Computed values

r2SCAN+rVV10 run on zb-GaN:Be,Hf with Be on 16.7% and Hf on 16.7% of cation sites, stress-free, Ga32Be8Hf8N48 SQS supercell, one configuration finished: mean Bader charge of Ga = 1.62 e, mean Bader charge of Hf = 2.31 e, mean Bader charge of Be = 1.73 e, mean Bader charge of N = -1.76 e
r2SCAN+rVV10 run on layered hexagonal (held flat) GaN with Sr on 16.7% of the cation sites and Ge on 16.7% of the cation sites, stress-free, one quasi-random Ga32Sr8Ge8N48 cell finished: mean Bader charge of Ga = 1.62 e, mean Bader charge of Sr = 1.45 e, mean Bader charge of Ge = 2.02 e, mean Bader charge of N = -1.66 e
r2SCAN+rVV10 run on Hf0.5Zr0.5O2 (polar orthorhombic Pca2₁) doped with Ga on 12.5% of the cation sublattice and charge-balanced by vacancies on 3.12% of O sites, coherent with the (111) plane of the polar phase at +2% biaxial strain, in its own most stable orientation, one SQS supercell (Hf14Zr14Ga4O62) (remark: the best-oriented polar phase is strongly distorted) finished: mean Bader charge of Ga = 2.00 e, mean Bader charge of Hf = 2.72 e, mean Bader charge of Zr = 2.68 e, mean Bader charge of O = -1.35 e
r2SCAN+rVV10 run on GaN in the flat-layer P6_3/mmc-type hexagonal structure (planarity imposed), 33.3% of cation sites occupied by Lu, in-plane cell vectors of the wurtzite phase's (0001) plane scaled by +2% biaxial strain, one special quasi-random Ga32Lu16N48 cell finished: mean Bader charge of Ga = 1.65 e, mean Bader charge of Lu = 1.94 e, mean Bader charge of N = -1.75 e